Relaxed structures from a DFT study of Cu on In's site at the P core of the 30° Shockley partial in InP (F-43m)

They can include metastable forms and reference structures, such as a clean host or a free molecule. Learned potentials proposed many of the starting structures, and made any amorphous part.

The defect in the dipole's cell (CuIn287P288), relaxed in r2SCAN:
576
Lattice="22.3452 -20.4671 0.9988 21.172 20.4671 -0.9253 0 0 16.707" pbc="T T T"
P 13.009 9.77 -0.41
P 27.516 9.782 -0.254
In 15.433 10.619 -0.283
In 29.91 10.655 -0.339
P 15.469 13.188 -0.258
P 17.885 6.37 -0.233
P 25.142 6.375 -0.194
In 20.301 7.216 -0.195
In 27.544 7.229 -0.249
P 20.285 9.775 -0.21
In 22.698 10.627 -0.203
P 22.707 13.184 -0.165
In 17.894 14.037 -0.178
In 25.115 14.042 -0.199
In 25.209 3.821 -0.129
P 17.969 16.599 -0.087
P 25.146 16.595 -0.115
In 20.396 17.469 -0.062
In 22.933 0.413 0.028
In 27.993 -2.987 0.243
In 13.551 -2.991 0.297
P 30.532 -7.238 0.394
P 32.98 -3.753 0.379
In 11.177 -6.54 0.481
In 32.952 -6.339 0.487
P 11.233 -4.033 0.485
P 8.742 -7.275 0.623
In 6.367 -2.993 0.739
In 35.421 -2.934 0.843
P 6.423 -0.435 0.862
In 4.088 0.467 0.986
P 42.951 -0.437 1.09
In 40.555 0.427 1.151
P 4.415 3.004 1.245
P 35.613 -0.395 1.257
In 6.872 3.83 1.301
P 6.927 6.387 1.419
In 35.928 3.899 1.515
P 9.984 -0.624 1.623
P 35.972 6.446 1.556
In 9.377 7.174 1.599
P 11.892 2.907 1.705
P 33.525 3.127 1.691
In 31.146 7.294 1.706
P 31.133 9.837 1.731
In 11.799 10.655 1.659
In 14.296 3.808 1.827
P 14.244 6.372 1.755
P 28.764 6.39 1.83
In 16.664 7.219 1.844
P 16.656 9.781 1.817
In 26.312 10.632 1.842
P 19.171 2.971 1.945
In 28.819 3.832 1.9
P 21.521 6.372 1.901
In 23.931 7.222 1.895
P 23.905 9.779 1.883
In 19.075 10.629 1.876
P 19.098 13.19 1.913
P 26.312 13.186 1.877
In 21.513 14.045 1.932
P 31.27 -0.457 1.997
P 26.426 2.968 1.961
In 21.582 3.815 1.967
P 21.576 16.605 2.023
In 23.991 17.472 1.998
P 16.9 -0.429 2.149
P 24.174 -0.443 2.114
In 12.278 0.388 2.076
In 19.307 0.421 2.117
In 26.57 0.415 2.083
In 21.941 -16.619 2.245
P 19.528 -17.481 2.29
P 22.008 -14.061 2.333
In 24.427 -13.212 2.339
In 21.995 -6.391 2.34
P 21.928 -3.836 2.264
In 17.093 -2.976 2.298
In 24.339 -2.995 2.273
In 33.512 0.661 2.326
In 17.205 -13.183 2.396
P 24.447 -10.652 2.372
P 17.203 -10.631 2.427
In 19.613 -9.788 2.376
In 26.87 -9.813 2.416
P 26.858 -7.251 2.386
P 19.584 -7.235 2.359
In 14.75 -6.389 2.448
P 14.703 -3.839 2.41
P 29.234 -3.845 2.361
In 31.651 -2.962 2.401
In 29.281 -6.406 2.462
In 9.977 -3.084 2.468
P 31.734 -10.707 2.556
In 12.375 -9.802 2.566
P 12.355 -7.256 2.607
P 34.168 -7.23 2.6
In 7.54 -6.425 2.72
In 36.602 -6.409 2.82
P 7.572 -3.878 2.78
In 7.85 0.43 2.802
P 36.663 -3.844 2.91
In 39.112 -3.012 3.009
P 2.984 -0.435 3.093
In 0.594 0.435 3.15
P 39.369 -0.46 3.227
In 36.984 0.381 3.329
P 8.14 2.932 3.378
P 37.101 2.963 3.562
In 10.607 3.708 3.734
P 10.59 6.298 3.724
In 34.776 7.283 3.662
In 32.379 3.992 3.81
P 32.349 6.518 3.797
In 13.005 7.201 3.826
P 13.01 9.779 3.769
In 29.929 10.663 3.834
P 17.887 6.373 3.946
In 27.555 7.24 3.921
P 27.528 9.794 3.92
In 15.434 10.629 3.896
P 15.461 13.196 3.921
P 15.524 2.968 3.962
P 30.039 2.968 3.971
In 17.945 3.813 4.022
In 25.213 3.821 4.042
P 25.152 6.378 3.98
In 20.304 7.22 3.984
P 20.289 9.78 3.966
In 22.702 10.635 3.973
P 22.721 13.195 4.01
In 17.887 14.038 4.004
In 25.131 14.057 3.978
In 30.123 0.39 4.125
P 22.813 2.97 4.063
P 17.952 16.598 4.104
P 25.2 16.618 4.06
In 20.375 17.464 4.121
P 27.737 -0.455 4.206
P 20.567 -0.434 4.195
In 15.655 0.42 4.228
In 22.965 0.417 4.19
P 23.134 -17.474 4.331
In 25.559 -16.614 4.337
In 20.716 -2.984 4.346
In 18.322 -16.621 4.389
P 25.634 -14.056 4.432
In 20.802 -13.205 4.427
P 23.209 -7.242 4.437
In 18.377 -6.387 4.449
P 18.316 -3.835 4.379
P 25.565 -3.848 4.38
In 27.982 -3 4.423
P 13.221 -0.428 4.357
P 18.391 -14.059 4.471
In 28.063 -13.214 4.498
P 20.815 -10.646 4.463
P 28.095 -10.649 4.516
In 16.004 -9.786 4.527
In 23.231 -9.8 4.457
P 15.973 -7.237 4.521
In 25.629 -6.405 4.463
P 32.993 -3.736 4.545
In 13.481 -2.972 4.481
P 13.603 -10.645 4.621
In 30.528 -9.813 4.624
P 30.538 -7.234 4.566
In 11.118 -6.342 4.672
In 32.956 -6.326 4.658
P 11.06 -3.755 4.69
P 8.739 -7.253 4.799
In 6.448 -2.992 4.909
In 35.461 -2.978 5.009
P 6.75 -0.433 4.999
In 4.306 0.428 5.134
In 33.595 0.655 5.137
P 42.89 -0.443 5.284
In 40.504 0.43 5.358
P 4.451 2.983 5.409
P 35.84 -0.472 5.462
In 6.895 3.813 5.463
P 6.938 6.378 5.583
In 35.958 3.909 5.666
P 35.982 6.454 5.737
In 9.374 7.194 5.782
In 11.8 10.664 5.837
P 11.844 2.885 5.928
P 33.574 3.105 5.865
P 14.232 6.356 5.941
In 31.142 7.301 5.905
P 31.133 9.842 5.916
In 14.276 3.788 6.028
In 28.815 3.835 6.036
P 28.761 6.392 6.005
In 16.657 7.211 6.022
P 16.653 9.776 5.992
In 26.313 10.627 6.016
P 19.189 2.976 6.124
P 26.423 2.969 6.137
In 21.597 3.821 6.143
P 21.527 6.377 6.077
In 23.936 7.223 6.066
P 23.906 9.779 6.058
In 19.074 10.624 6.052
P 19.101 13.185 6.087
P 26.305 13.18 6.059
In 21.516 14.044 6.104
P 31.482 -0.383 6.202
P 21.582 16.604 6.189
In 23.995 17.48 6.157
P 16.966 -0.433 6.279
P 24.157 -0.442 6.305
In 19.358 0.425 6.267
In 26.55 0.416 6.284
In 21.931 -16.614 6.424
P 21.926 -3.834 6.449
P 19.517 -17.478 6.466
P 22.005 -14.056 6.509
In 24.422 -13.2 6.517
P 24.451 -10.641 6.547
P 19.582 -7.231 6.544
In 21.994 -6.389 6.521
P 14.708 -3.845 6.546
P 29.263 -3.823 6.531
In 17.101 -2.983 6.457
In 24.337 -2.994 6.453
In 17.213 -13.175 6.572
P 17.204 -10.623 6.615
In 19.615 -9.785 6.556
In 26.875 -9.801 6.596
P 26.87 -7.238 6.562
In 14.76 -6.396 6.611
In 29.296 -6.39 6.634
In 31.681 -2.916 6.569
In 12.124 0.405 6.578
P 31.734 -10.693 6.734
In 12.377 -9.81 6.702
P 12.361 -7.266 6.7
P 34.166 -7.223 6.775
In 7.535 -6.441 6.908
In 9.94 -3.088 6.925
In 36.602 -6.412 7.01
P 7.538 -3.897 7.002
P 36.657 -3.849 7.114
In 39.098 -2.997 7.199
P 3.014 -0.425 7.189
In 7.697 0.447 7.238
In 0.62 0.437 7.274
P 39.322 -0.442 7.452
In 36.941 0.465 7.565
P 8.098 2.967 7.58
P 37.108 3.015 7.748
P 9.95 -0.619 7.762
In 34.767 7.3 7.834
P 10.579 6.316 7.905
P 13.01 9.784 7.945
In 10.575 3.732 7.958
In 32.368 3.91 7.95
P 32.362 6.46 7.97
In 13 7.207 8.01
In 29.911 10.653 8.014
P 15.555 2.975 8.14
P 30.008 3.006 8.143
P 17.895 6.387 8.123
In 27.546 7.228 8.098
P 20.288 9.783 8.144
P 27.517 9.781 8.098
In 15.438 10.623 8.075
P 15.474 13.189 8.098
In 30.201 0.463 8.237
P 22.81 2.969 8.245
In 17.963 3.833 8.196
In 25.211 3.822 8.218
P 25.143 6.377 8.159
In 20.312 7.226 8.16
In 22.701 10.63 8.15
P 22.707 13.187 8.19
In 17.899 14.038 8.178
In 25.113 14.04 8.157
P 25.141 16.595 8.24
P 17.975 16.599 8.27
In 20.402 17.469 8.296
P 20.535 -0.428 8.394
P 27.812 -0.435 8.364
In 15.857 0.439 8.391
In 22.937 0.415 8.378
P 23.144 -17.474 8.496
In 25.57 -16.615 8.497
In 20.7 -2.98 8.525
P 13.517 -0.463 8.538
In 18.344 -16.61 8.573
P 18.399 -14.052 8.648
P 25.637 -14.057 8.597
In 20.81 -13.2 8.606
P 20.824 -10.642 8.638
In 23.238 -9.795 8.634
P 23.22 -7.237 8.611
In 18.363 -6.38 8.63
In 25.638 -6.395 8.637
P 18.295 -3.826 8.563
P 25.582 -3.836 8.554
In 28.001 -2.987 8.589
In 28.069 -13.226 8.668
P 28.096 -10.658 8.691
In 15.987 -9.772 8.708
P 15.951 -7.217 8.713
P 30.533 -7.235 8.745
P 32.975 -3.748 8.726
In 13.558 -3.016 8.666
P 13.577 -10.615 8.801
In 30.525 -9.815 8.805
In 11.183 -6.552 8.843
In 32.953 -6.338 8.838
P 11.235 -4.041 8.857
P 8.744 -7.276 8.977
In 6.361 -3 9.099
In 35.419 -2.966 9.189
P 6.408 -0.439 9.236
In 4.075 0.469 9.35
P 42.97 -0.439 9.453
In 40.58 0.428 9.514
P 35.659 -0.417 9.614
P 4.414 3.005 9.597
In 6.872 3.828 9.665
P 6.926 6.387 9.774
In 35.964 3.916 9.859
P 35.977 6.457 9.907
P 10.002 -0.624 10.007
In 9.37 7.186 9.977
In 11.799 10.655 10.018
P 11.888 2.911 10.087
P 33.547 3.156 10.068
P 14.244 6.376 10.115
In 31.144 7.303 10.057
P 31.135 9.845 10.088
In 14.294 3.812 10.2
In 28.81 3.844 10.239
P 28.763 6.399 10.184
In 16.664 7.221 10.203
In 23.933 7.227 10.247
P 16.657 9.783 10.175
P 23.907 9.783 10.237
In 19.076 10.629 10.232
In 26.314 10.635 10.194
P 26.314 13.188 10.231
P 19.18 2.978 10.308
P 26.423 2.972 10.313
In 21.589 3.823 10.322
P 21.524 6.378 10.257
P 19.1 13.19 10.27
In 21.516 14.045 10.289
P 31.307 -0.45 10.402
In 26.573 0.419 10.43
P 21.579 16.603 10.381
In 23.994 17.472 10.357
P 16.943 -0.42 10.544
P 24.178 -0.44 10.464
In 19.339 0.428 10.49
In 33.547 0.677 10.503
P 19.538 -17.479 10.643
In 21.949 -16.616 10.599
P 21.933 -3.834 10.617
In 24.343 -2.992 10.625
In 12.279 0.409 10.604
P 22.012 -14.058 10.686
In 17.213 -13.177 10.746
In 24.431 -13.209 10.693
P 24.45 -10.648 10.724
In 19.617 -9.785 10.728
P 19.588 -7.233 10.711
P 26.862 -7.245 10.739
In 21.998 -6.388 10.692
P 29.242 -3.836 10.714
In 17.097 -2.97 10.655
P 17.206 -10.627 10.779
In 26.873 -9.808 10.77
In 14.749 -6.364 10.817
In 29.286 -6.402 10.814
P 14.698 -3.807 10.799
In 9.979 -3.085 10.846
In 31.668 -2.98 10.766
P 31.732 -10.698 10.916
In 12.379 -9.797 10.922
P 12.36 -7.251 10.971
P 34.169 -7.23 10.953
In 7.543 -6.424 11.075
P 7.572 -3.877 11.136
In 36.604 -6.417 11.177
In 7.845 0.433 11.169
P 36.666 -3.85 11.263
In 39.116 -3.017 11.364
P 2.988 -0.436 11.46
In 0.6 0.436 11.515
P 39.372 -0.462 11.584
In 37.005 0.412 11.673
P 8.15 2.934 11.728
P 37.117 2.98 11.915
In 34.779 7.285 12.015
P 10.586 6.282 12.083
P 32.348 6.527 12.15
P 13.009 9.771 12.126
In 10.631 3.681 12.166
In 32.345 4.007 12.16
In 12.997 7.189 12.192
In 29.93 10.679 12.189
P 15.519 2.962 12.322
P 30.016 2.988 12.325
P 17.885 6.37 12.303
P 25.152 6.385 12.334
In 20.301 7.219 12.34
In 27.552 7.251 12.274
P 20.289 9.779 12.322
P 27.53 9.805 12.274
In 15.431 10.623 12.255
In 22.703 10.635 12.329
P 15.461 13.192 12.279
In 25.136 14.058 12.335
P 22.813 2.972 12.418
In 17.935 3.81 12.381
In 25.209 3.829 12.394
P 22.725 13.195 12.366
In 17.887 14.034 12.36
P 25.21 16.619 12.417
In 22.972 0.421 12.544
In 30.097 0.424 12.486
P 17.952 16.595 12.459
In 20.376 17.461 12.477
P 27.731 -0.454 12.558
P 20.583 -0.435 12.561
In 15.615 0.409 12.592
P 23.136 -17.473 12.686
In 18.346 -16.613 12.743
In 25.56 -16.614 12.693
P 18.321 -3.837 12.733
P 25.568 -3.845 12.734
In 20.718 -2.986 12.7
P 18.395 -14.054 12.823
P 25.633 -14.055 12.786
In 20.807 -13.202 12.781
P 20.817 -10.643 12.815
In 23.233 -9.798 12.81
P 23.212 -7.24 12.789
In 18.38 -6.387 12.803
In 25.631 -6.403 12.817
In 27.986 -3.001 12.778
In 28.062 -13.215 12.855
P 28.094 -10.65 12.87
In 16.005 -9.786 12.878
P 15.978 -7.238 12.874
P 30.534 -7.233 12.923
P 32.989 -3.754 12.909
In 13.479 -2.871 12.874
P 13.171 -0.323 12.916
P 13.604 -10.645 12.976
In 30.524 -9.812 12.984
In 11.126 -6.319 13.034
In 32.956 -6.346 13.017
P 11.078 -3.734 13.054
P 8.746 -7.237 13.155
In 6.458 -2.986 13.272
In 35.449 -3 13.354
P 6.763 -0.431 13.365
In 4.319 0.428 13.497
P 42.886 -0.444 13.641
In 40.502 0.433 13.716
In 33.553 0.67 13.662
P 35.793 -0.465 13.764
P 4.45 2.984 13.763
In 6.896 3.805 13.813
P 6.939 6.373 13.935
In 35.972 3.914 14.019
P 35.979 6.455 14.091
In 9.378 7.186 14.139
P 33.564 3.135 14.205
In 11.799 10.656 14.193
P 11.799 2.634 14.261
P 14.207 6.292 14.292
In 31.136 7.311 14.258
P 16.642 9.751 14.347
P 31.131 9.85 14.267
In 14.17 3.692 14.371
In 28.795 3.85 14.399
P 21.528 6.377 14.431
P 28.755 6.403 14.358
In 16.627 7.177 14.376
In 23.936 7.228 14.422
P 23.912 9.785 14.413
In 19.063 10.611 14.407
In 26.319 10.641 14.371
P 19.097 13.175 14.441
P 26.323 13.196 14.413
P 31.431 -0.407 14.55
P 19.186 2.973 14.477
P 26.411 2.972 14.488
In 21.593 3.821 14.498
In 21.513 14.039 14.459
P 21.583 16.6 14.544
In 23.997 17.478 14.511
P 16.967 -0.438 14.625
In 19.351 0.423 14.622
In 26.532 0.418 14.634
P 24.147 -0.446 14.658
P 19.52 -17.477 14.825
In 21.935 -16.613 14.781
P 21.926 -3.838 14.803
In 17.096 -2.983 14.808
In 24.336 -2.996 14.808
P 22.004 -14.055 14.865
In 17.214 -13.178 14.926
In 24.422 -13.2 14.871
P 24.449 -10.642 14.901
In 19.615 -9.787 14.91
P 19.583 -7.234 14.897
P 26.868 -7.239 14.917
In 21.994 -6.392 14.875
P 14.709 -3.85 14.895
P 29.258 -3.823 14.891
In 31.683 -2.947 14.939
Cu 12.104 0.378 14.933
P 17.204 -10.628 14.964
In 26.874 -9.802 14.951
In 14.76 -6.393 14.959
In 29.292 -6.392 14.993
P 31.733 -10.699 15.089
In 12.377 -9.808 15.056
P 12.364 -7.265 15.054
P 34.166 -7.231 15.134
In 7.553 -6.406 15.264
In 9.983 -2.973 15.274
In 36.598 -6.407 15.363
P 7.584 -3.856 15.361
P 36.647 -3.839 15.467
P 3.012 -0.427 15.542
In 39.092 -2.999 15.55
In 0.619 0.436 15.628
In 7.776 0.435 15.591
P 39.283 -0.439 15.789
In 36.895 0.467 15.928
P 8.091 2.968 15.933
P 10.1 -0.492 16.087
P 37.096 3.015 16.106
In 10.596 3.664 16.231
P 10.584 6.273 16.245
In 34.764 7.295 16.195
In 32.349 3.914 16.324
P 32.355 6.463 16.313
In 12.992 7.188 16.349
P 15.528 2.946 16.474
P 29.992 3.004 16.488
In 17.933 3.811 16.541
In 30.16 0.461 16.602
P 22.808 2.966 16.598
P 13.386 -0.482 16.66
P 20.532 -0.433 16.746
P 27.778 -0.44 16.706
In 15.746 0.394 16.692
P 23.144 -17.475 16.852
In 18.335 -16.611 16.929
In 25.571 -16.616 16.851
P 18.294 -3.83 16.914
P 25.576 -3.841 16.909
In 20.698 -2.984 16.878
P 18.394 -14.054 17.004
P 25.636 -14.058 16.952
In 20.805 -13.202 16.962
In 28.07 -13.23 17.017
P 28.095 -10.661 17.044
P 20.82 -10.645 16.993
In 23.235 -9.798 16.989
P 23.216 -7.241 16.967
In 18.363 -6.383 16.983
In 25.634 -6.399 16.993
In 15.988 -9.782 17.059
P 15.956 -7.23 17.055
P 13.576 -10.62 17.153
In 30.524 -9.817 17.157
